DFT results

amorphous Ga-Zn oxide (Ga:Zn = 2:1), O atom (bonded to 1 Ga and 2 Zn; 2.68 Å from the defect) at interstitial H (charge -1; as a hydroxyl; nearest metals Zn at 2.2 Å, Zn at 2.5 Å, Ga at 2.5 Å, Ga at 2.7 Å and Ga at 2.7 Å)
functional: LAK on r²SCAN geometries
remark: such values missed their lab check; a learned potential made the glass; the structure isn't a minimum in HSE06; metals trap two of the electrons; includes a lasting rearrangement of the glass
nuclear quadrupole coupling constant C_Q of ¹⁷O: 4.38 MHz